Calculated properties

amorphous gallium-zinc oxide (1:5 Ga:Zn), O atom (bonded to 1 Ga and 2 Zn; 3.06 Å from the defect) at an O vacancy (charge +2; the missing O was bonded to 1 Ga and 3 Zn; nearest metals Zn at 2.0 Å, Zn at 2.4 Å, Zn at 2.6 Å, Ga at 2.6 Å and Zn at 3.0 Å) by LAK on r²SCAN geometries (remark: such values missed their lab check; a learned potential made the glass) => NQCC C_Q for ¹⁷O 2.67 MHz
GaP (F-43m) with Te on 3.12% of the P sites (7.7×10²⁰ cm⁻³), periodic array of neutral dopants, at the undoped r2SCAN lattice, no spin-orbit coupling by r2SCAN meta-GGA (remark: not checked against measurements; the sampled k-points may miss some valleys) => height of the Fermi level above the conduction band bottom 0.218 eV
bare rutile GeO2(110), ordered monolayer of the alcohol C8H18O (R-OH → RO* + H*, R = octyl, H* on a surface anion), 4.2 molecules per nm², 3 per cell by optB88-vdW on rev-vdW-DF2 geometries (remark: this kind of calculation missed its lab check; sensitive to the slab's thickness; such changes were mostly too negative; protons moved, so the layer isn't quite the equation's product) => work function change upon coating (vacuum level shift, no band bending) -2.31 eV
gaseous RuHCl5 by ωB97M-V//ωB97X-D3(BJ) (remark: the singlet is spin-contaminated, so the true gap may be twice this; spin-contaminated; a species has a lower, rearranged form) => E$_{S}$ − E$_{T}$ 61.7 kJ/mol
diamond-cubic germanium (Fd$\bar{3}$m), Te$_\text{Ge}$, zero net charge by r²SCAN + T-matrix and Boltzmann transport (remark: this method missed its lab check; sensitive to a small gap between the defect's levels) => n$_{defect}$ for a 10% reduction in κ$_{L}$ at 300 K 1.1e+19 cm^-3, n$_{defect}$ for a 50% reduction in κ$_{L}$ at 300 K 2e+20 cm^-3
low-quartz SiO$_{2}$(0001) with 2.8 HCl per nm² in addition to 9.7 geminal silanols per nm², one impact of a neutral 50 eV Ar atom, incident along the normal, on a line that passes 1.88 Å from Cl 2.1 Å above the top and 0.48 Å from H 0.6 Å above the top, slab at 0 K by r²SCAN molecular dynamics (remark: the slab is thin for this impact; one trajectory, not a mean) => max. Ar depth relative to the highest host atom (positive below, negative above) 1.42 Å
dimerized Si(100) (2×1) precovered with one H per dimer atom and loaded with an additional 5.1 HF per nm², recoil ejection of SiF3 from the surface, recoil: 5.412 eV to whole SiF$_{3}$, direction: outward normal, surface attachment: 1 Si-Si bond, depth of group's Si below highest atom: 1.48 Å, cell: 1.18 nm², temperature: 0 K, one trajectory by r²SCAN molecular dynamics => maximum retarding force on the recoiling SiF$_{3}$ fragment 2.22 eV/Å, outward normal displacement Δz of SiF$_{3}$ at the force maximum 1.37 Å, polar emission angle of SiF$_{3}$ on clearing the surface 68 deg, lateral kinetic energy of SiF$_{3}$ as it clears the surface 0.36 eV, rotation-vibration kinetic energy of the SiF$_{3}$ fragment as it breaks free of the surface 0.24 eV, slab kinetic energy as SiF$_{3}$ clears the surface 0.78 eV
wurtzite zinc monoxide (P6$_{3}$mc), Ru$_\text{Zn}$, charge 0, spin 2, about Cs symmetry, nucleus: Zn with 4 O at 1.96 to 1.97 Å, 3.15 Å from the atom with the most spin, mean of 2 alike by DD-PBE0 on HSE06 geometries (remark: the isotropic part lacks core polarization) => ⁶⁷Zn Fermi contact parameter a -0.94 MHz, Zn-67 anisotropic HFCC A$_{dip}$ (A∥ = A$_{iso}$ + 2A_dip) -0.23 MHz
amorphous gallium-zinc oxide (1:1 Ga:Zn), O atom (bonded to 3 Ga; 2.63 Å from the defect) at an O vacancy holding one H (charge -1; as H on metal; the missing O was bonded to 2 Ga and 1 Zn; nearest metals Ga at 1.2 Å, Ga at 1.7 Å, Zn at 2.7 Å, Ga at 3.5 Å and Zn at 3.6 Å) by r2SCAN meta-GGA (remark: not checked against measurements; a learned potential made the glass; metals trap two of the electrons; without the cell's charged background, about 0.2 eV higher per unit of positive charge; with the core hole its sign may differ) => O 1s BE shift (initial state only) vs. mean O BE of the defect-free film -0.07 eV, O 1s binding energy shift without final-state effects, relative to the same atom in the absence of the defect -0.47 eV
dititanium nitride (P4$_{2}$/mnm), B$_\text{i}$, another low-lying site, B displaces N and occupies its site, adjacent to 6 Ti (host N off the lattice sites), 0.04 Å from the nearest ideal N site by r2SCAN meta-GGA => d$_{min}$(B-Ti) 2.13 Å
amorphous In-Zn oxide (In:Zn = 1:2), O atom (of a hydroxyl; neighbours Zn at 2.02 Å (which has 4 O), In at 2.16 Å (5 O), In at 2.34 Å (6 O); H at 1.010 Å; 1.01 Å from the defect) at interstitial H (charge +1; as a hydroxyl; nearest metals Zn at 2.4 Å, Zn at 2.6 Å, Zn at 2.6 Å, In at 2.7 Å and In at 2.8 Å), 1 eV broadening, energy scale calibrated to ZnO's measured peak by r²SCAN with a full core hole (remark: such values missed their lab check; a learned potential made the glass) => O K-edge XANES onset energy at σ = 0.25 Mb 533.11 eV, centre of gravity of the oxygen K-edge X-ray absorption spectrum over 528–548 eV 539.66 eV, photon energy of the 1st of 2 absorption maxima at the oxygen K edge 535.3 eV, E$_{peak}$ (O K-edge XAS, 2nd of 2 peaks) 539.7 eV
the gas-phase protolysis WH(CH3)5 + H2 → WH2(CH3)4 + CH4 by CCSD(T)//ωB97X-D3(BJ) (remark: the same calculation in ωB97M-V missed its lab check on transition metals' reaction enthalpies) => heat of reaction ΔH at 298 K -61.1 kJ/mol
pristine ($\bar{1}$11) facet of m-ZrO$_{2}$, surface Zr atom (bonded to 6 O, and to S of the adsorbate; 1.3 Å below the adsorbate-free surface's top heavy atom) beside reacted BuSH (split into C4H9S (on Zr) and H (on O)), surface concentration Γ = 0.75 nm⁻² by HSE06 ΔSCF on r²SCAN+rVV10 geometries (remark: its lab check passed, but had no case like this; other products may be lower; less sure for a transition metal in a compound) => ΔBE(Zr 3d5/2) vs. the substrate peak -0.25 eV
SiF$_{3}$CH$_{3}$(ads) → SiF$_{2}$CH$_{3}$(ads) + F(ads) on clean Si-terminated ZrSi$_{2}$(021), axes c < a < b by rev-vdW-DF2 (remark: not checked against measurements) => reaction energy with each species adsorbed separately -0.69 eV
IGZO (R3m), W$_\text{In}$, ordered structure, charge state +2, 1 unpaired electron, free-carrier scattering neglected, defect concentration 1 × 10²⁰ cm⁻³ by PBEsol (partly with r²SCAN force constants) + T-matrix and Boltzmann transport (remark: the same calculation in r2SCAN missed its lab check on dopants that give free carriers; the defect's scattering is probably a little low; leaves out scattering by the defect's spin or reorientation; the change in the bonds probably reaches beyond the atoms calculated; the real, disordered material conducts heat much less well; sensitive to a small gap between the defect's levels) => mean defect-induced phonon scattering rate at 0.5 THz 0.071 ns⁻¹, mean defect-induced phonon scattering rate at 1 THz 1.3 ns⁻¹, mean defect-induced phonon scattering rate at 1.5 THz 12 ns⁻¹, mean defect-induced phonon scattering rate at 2 THz 130 ns⁻¹, mean defect-induced phonon scattering rate at 3 THz 65 ns⁻¹, mean defect-induced phonon scattering rate at 4 THz 100 ns⁻¹
amorphous 3:2:1 indium-gallium-zinc oxide, O atom (neighbours Ga at 1.87 Å (which has 5 O), In at 2.11 Å (6 O), In at 2.12 Å (6 O)), quenched, defect-free, sample ID 7, 1 eV broadening applied, energy calibrant: measured ZnO peak by r²SCAN with a full core hole (remark: not checked against measurements; a learned potential made the glass) => absolute height of the 1st of 2 peaks in the oxygen K-edge absorption spectrum 1.22 Mb, X-ray absorption cross-section σ at the 2nd of 2 O K-edge peaks 1.04 Mb
amorphous indium-gallium oxide (2:1 In:Ga), Ga atom (bonded to 4 O; 3.11 Å from the defect) at interstitial H (charge -1; as H on metal; nearest metals Ga at 1.6 Å, In at 2.1 Å, Ga at 3.0 Å, Ga at 3.1 Å and Ga at 3.4 Å) by r2SCAN meta-GGA (remark: such values missed their lab check; a learned potential made the glass; usually not the lowest form at this charge) => ⁷¹Ga quadrupole coupling constant (C_Q) -16.6 MHz, η$_{Q}$ 0.49
clean RuO$_{2}$(110), ordered monolayer of the sulfonic acid C6H6O3S (R-SO3H → RSO3* + H*, R = phenyl, H* on a surface anion), grafting density 3.4 molecules/nm², 2 per simulation cell by rev-vdW-DF2 (remark: not checked against measurements; r2SCAN+rVV10's magnetism here may be an artefact) => φ (uncoated substrate) 5.68 eV
amorphous In-Ga-Zn oxide (In:Ga:Zn = 10:1:1), random O atom, defect-free by r²SCAN with a full core hole (remark: such values missed their lab check; a learned potential made the glass) => O K-edge onset (σ = 0.25 Mb, 1 eV broadening, calibrated to expt. ZnO peak, avg. of 56 sites) 531.51 eV, photon energy at which the O K-edge absorption cross-section rises to 0.25 Mb (lowest of 56 sites, 1 eV broadening, calibrated on the experimental ZnO peak) 530.87 eV, highest site-resolved O K-edge NEXAFS onset (56 sites, threshold of 0.25 Mb, spectra broadened by 1 eV and calibrated to the experimental peak of ZnO) 532.33 eV, 1σ width of the distribution of O K-edge absorption onset energies over 56 sites 0.37 eV, O K-edge XANES onset at 0.25 Mb (mean of the 5 sites with 2 In and 1 Ga nearest neighbours, broadened by 1 eV, energy scale aligned to the measured ZnO peak) 531.58 eV, O K-edge XANES onset at 0.25 Mb (mean of the 3 sites with 2 In and 1 Zn nearest neighbours, broadened by 1 eV, energy scale aligned to the measured ZnO peak) 531.08 eV
CdTe (F-43m) with Na on 6.25% of the Cd sites (9.0×10²⁰ cm⁻³), periodic array of neutral dopants, at the undoped r2SCAN+rVV10 lattice, no spin-orbit coupling by LAK on r²SCAN geometries (remark: the same calculation in HSE06 missed its lab check) => optical band gap widening of the undoped host with the same number of holes in the rigid-band model 0.373 eV, optical mass m$_{opt}$ of the pristine host in the rigid-band approximation (RBA) at equivalent hole doping 0.643 mₑ, unscreened intraband plasma energy ħω_p of the dopant-free host with the Fermi level rigidly shifted to the same hole density 1.39 eV
single Nb atom on freestanding 1H-WSe$_{2}$ monolayer with two adjacent Se vacancies in the top Se layer, adsorbed state for incidence from below by r²SCAN+rVV10 (remark: this method missed its lab check) => height relative to the layer mid-plane (negative below) -2.61 Å
Ru(0001) with 1 ML of H in fcc sites, surface Ru atom (bonded to 2 H and 9 Ru, and to Si of the adsorbate; level with the adsorbate-free surface's top heavy atom) beside intact adsorbed SiH3, surface concentration Γ = 0.99 nm⁻² by r²SCAN on r²SCAN+rVV10 geometries (remark: a bond of the surface opens) => ground-state QTAIM charge of Ru 0.13 e, Ru Bader charge (core-hole state, incl. hole charge) -0.18 e
zincblende gallium monophosphide, (H$_\text{i}$–O$_\text{P}$) defect complex, q = +2, point group Cs by HSE06 at r²SCAN's lattice => d(O–H) at the defect (64-atom host supercell, 1 k-point) 0.969 Å
a bilayer of GaSe-type GaInSe2 (Se-Ga-In-Se from the bottom) on ZrSe2 in AbC AbbA stacking, sites lettered from the bottom, anions in capitals, strained to a common lattice by rev-vdW-DF2 (remark: not checked against measurements; sensitive to the choice of valence shells) => d$_{int}$ (distance between the layers' facing atomic planes) 3.018 Å